Computed values

r2SCAN on a learned potential's paths run on Sr₅Ta₄O₁₅ (No. 165), strontium interstitial migration, ion charge: 2, path: the easiest finished: migration barrier = 0.44 eV
r2SCAN run on Bi2WO6 (C2/m), (20-1) surface, ending in O over O and Bi finished: outer atoms move out from slab middle (O) = 0.04 Å
HSE06 run on zinc-blende Si₀.₅Ge₀.₅, oxygen–antimony defect pair (Oᵢ–Sb_Si), an ordered alloy (remark: shallow levels aren't counted) finished: highest stable charge = 1 e, lowest stable charge = -1 e
r2SCAN run on YCu2O4 (I41/a), (110) surface, ending in half a plane of Y over O, from the bulk band edges finished: ionization energy = 4.58 eV
r2SCAN+rVV10 with HSE06 band edges run on Ge₄Se₉ (No. 29), germanium monovacancy (VGe), site 4a at 0.17 0.81 0.92, in the growth that favours it most (remark: further charges may be stable) finished: formation energy with Fermi level at valence band top (charge 0) = 1.25 eV, formation energy with Fermi level at valence band top (charge -1) = 2.77 eV, formation energy with Fermi level at valence band top (charge -2) = 4.32 eV
HSE06 run on LuYO₃ (No. 5), (111̄) facet, LuO₃-terminated, with Lu₂YO₃ beneath, from the bulk band edges finished: ionization energy = 6.06 eV
r2SCAN+rVV10 with HSE06 band edges run on Cs₂Te₂ (No. 55), antimony at the tellurium position (SbTe), in the growth that favours it most finished: formation energy with Fermi level in mid gap = 0.88 eV
HSE06 run on GeTa₂O₆ (No. 9), germanium-on-tantalum antisite (GeTa), site 4a at 0.16 0.25 0.37 (remark: further charges may be stable) finished: transition level above valence band (+1/0) = 0.64 eV, transition level below conduction band (+1/0) = 2.66 eV, transition level above valence band (0/-1) = 0.71 eV, transition level below conduction band (0/-1) = 2.59 eV
r2SCAN+rVV10 run on NaP₁₅ (No. 2), (11̄1) facet, terminated by 3 P, with 3 P and 3 P beneath finished: filled surface states above valence top = 0.12 eV, tensile surface stress averaged over directions = 0.1 N/m
r2SCAN run on CaMnGe (No. 129), (001) facet, Ca-terminated, with Ge beneath finished: tensile surface stress averaged over directions = 1.0 N/m
r2SCAN with HSE06 band edges run on La₂ZnPtO₆ (No. 14), nitrogen at the oxygen position (NO), site 4e at 0.26 0.7 0.05 finished: unpaired electrons (charge +1) = 2, unpaired electrons (charge 0) = 1, unpaired electrons (charge -1) = 0.00
r2SCAN run on thenardite (sodium sulfate), (001) facet, terminated by 2 O, with Na₂S beneath finished: empty surface states below conduction bottom = 0.15 eV, tensile surface stress averaged over directions = 0.7 N/m
r2SCAN with HSE06 band edges run on devitrite (Na₂Ca₃Si₆O₁₆), phosphorus at the silicon position (PSi), site 2i at 0.29 0.92 0.65 finished: transition level above valence band (+1/-1) = 4.98 eV, transition level below conduction band (+1/-1) = 1.11 eV
r2SCAN run on β-gallium oxide, vacancy–germanium defect pair (VGa–GeGa) (remark: the host may rearrange around Ge_Ga–v_Ga(+1); v_Ga can rearrange into a lower defect) finished: binding energy (positive if they attract) (Ge_Ga(+1) + v_Ga(0) → Ge_Ga–v_Ga(+1)) = 0.20 eV
r2SCAN+rVV10 with HSE06 band edges run on Hf3ZrS8 (R-3m), Fe on Hf's site, in the growth that favours it most finished: formation energy with Fermi level at valence band top (charge +1) = 1.37 eV, formation energy with Fermi level at valence band top (charge 0) = 1.75 eV, formation energy with Fermi level at valence band top (charge -1) = 2.34 eV, formation energy with Fermi level at valence band top (charge -2) = 3.85 eV
r2SCAN with HSE06 band edges run on gamma-lithium metaborate, interstitial oxygen (Oᵢ), in the growth that favours it most finished: formation energy with Fermi level at valence band top (charge +2) = 2.11 eV, formation energy with Fermi level at valence band top (charge +1) = 2.66 eV, formation energy with Fermi level at valence band top (charge 0) = 4.45 eV, formation energy with Fermi level at valence band top (charge -1) = 9.81 eV, formation energy with Fermi level at valence band top (charge -2) = 14.42 eV